First-principles data

Experimentally, Bi2HgS4 (grumiplucite, C2/m) has a density of 7.02 g/cm³ (calculated from X-ray cell). With r2SCAN+D4, we obtain for Bi2HgS4 (Fd-3m) a mass density of 6.59 g cm⁻³ and an energy above the convex hull of competing phases of 62 meV per atom.

With r2SCAN+rVV10, we obtain for orthorhombic Be₂K₃F₇ (C222₁) a volume of 14.8 Å³/atom.

Calculations on RbKBr6 (P2/m) with r2SCAN meta-GGA yield a mass density of 3.37 g cm⁻³, an energy above the convex hull of competing phases of 8 meV per atom and a cohesive energy of the solid of 2.24 eV/atom.

When BiOBr (P4/nmm) is measured, the smallest direct gap is 3.0 eV (293 K, optical absorption) and the density is 8.08 g/cm³ (288 K). Calculations on BiOBr (Cmcm) with HSE06+D3 yield a computed direct gap Eg^dir of 3.60 eV and a mass density of 7.75 g cm⁻³.